Calculated properties

TiNBr* → TiN* + Br* on the N/Ti-terminated TiN(100) surface
functional: harmonic transition-state theory on optB88-vdW//rev-vdW-DF2
remark: the same calculation in rev-vdW-DF2 missed its lab check on barriers
log10 of the rate constant of the forward reaction in s⁻¹ at 200 °C: 1.3
log10 of the rate constant of the forward reaction in s⁻¹ at 300 °C: 3.2
log10 of the rate constant of the forward reaction in s⁻¹ at 400 °C: 4.6
log10 of the reverse rate constant in s⁻¹ at 300 °C, per site at unit coverages: 12.0

reaction of adsorbed Ti(C2H5)Br3 with adsorbed H to form adsorbed TiBr3 and adsorbed C2H6 on the Al-terminated (110) facet of Al3Ti
functional: harmonic transition-state theory on r2SCAN+rVV10//rev-vdW-DF2
remark: the same calculation in rev-vdW-DF2 missed its lab check on barriers
log10 of the forward rate constant in s⁻¹ at 200 °C, per site at unit coverages: 4.6
log10 of the forward rate constant in s⁻¹ at 300 °C, per site at unit coverages: 6.2
log10 of the forward rate constant in s⁻¹ at 400 °C, per site at unit coverages: 7.3

SiH3CH3(ads) → CH3(ads) + SiH3(ads) on mixed-terminated (Ni/Si) NiSi(111)
functional: harmonic transition-state theory on optB88-vdW//rev-vdW-DF2
remark: the same calculation in rev-vdW-DF2 missed its lab check on barriers
log10 of the rate constant of the forward reaction in s⁻¹ at 200 °C: -3.3
log10 of the rate constant of the forward reaction in s⁻¹ at 300 °C: -0.7
log10 of the rate constant of the forward reaction in s⁻¹ at 400 °C: 1.1
log10 of the reverse rate constant in s⁻¹ at 300 °C, per site at unit coverages: -10.6
log10 of the probability of reaction per surface impingement from the gas at 300 °C: -12.0

CH3C(C)C(CH)CH3* → CH3C(C)C(C)CH3* + H* on Ru(0001)
functional: harmonic transition-state theory on optB88-vdW//rev-vdW-DF2
remark: the same calculation in rev-vdW-DF2 missed its lab check on barriers
log10 of the rate constant of the forward reaction in s⁻¹ at 200 °C: 10.6
log10 of the rate constant of the forward reaction in s⁻¹ at 300 °C: 11.1
log10 of the rate constant of the forward reaction in s⁻¹ at 400 °C: 11.4
log10 of the reverse rate constant in s⁻¹ at 300 °C, per site at unit coverages: 8.2